LDA gives Ti$_4$Co$_3$Cu (Pmmm) ([100]–[010] shear strain: +1.5%) a density of states within about 0.2 eV of the Fermi level of 1.204 states/eV per atom and a largest spin moment on one atom of 0.000 μB.
HSE predicts that VSi$_2$ (Fddd) has a density of states within about 0.2 eV of the Fermi level of 0.255 states/eV per atom.
OFR2 gives TaNb$_2$Au$_6$ (R$\bar{3}$m) (at 2 GPa) a density of states within about 0.2 eV of the Fermi level of 0.285 states/eV per atom.
LAK predicts that TiRuAu$_2$ (P4/mmm) has a density of states within about 0.2 eV of the Fermi level of 0.458 states/eV per atom and a mean Fermi velocity of 2.354 10⁵ m/s.
r²SCAN predicts that CaZrBi$_2$ (R$\bar{3}$m) ([1$\bar{1}$00] axis strained by +2.4%, remaining dimensions unchanged) has a density of states within about 0.2 eV of the Fermi level of 0.217 states/eV per atom, a mean Fermi velocity of 5.352 10⁵ m/s, an energy relative to the unstrained cell of 4.622 meV/atom and a uniaxial stress, positive in tension of 2.017 GPa.
HSE gives LaZr$_3$ (P$\bar{6}$m2) a density of states within about 0.2 eV of the Fermi level of 0.831 states/eV per atom, a mean Fermi velocity of 3.208 10⁵ m/s, a shear modulus (Hill average) of 33.72 GPa, a Young's modulus (Hill average) of 86.77 GPa, an elastic constant C11 of 126.6 GPa and an elastic constant C12 of 41.49 GPa.
HSEsol predicts that Pt$_7$Ni$_2$ (P$\bar{3}$1m) has a density of states within about 0.2 eV of the Fermi level of 0.501 states/eV per atom, a spin polarisation near the Fermi level of -5.12 % and a largest spin moment on one atom of 1.446 μB.
LDA gives Ta$_3$VW$_4$ (P4/mmm) a density of states within about 0.2 eV of the Fermi level of 0.688 states/eV per atom.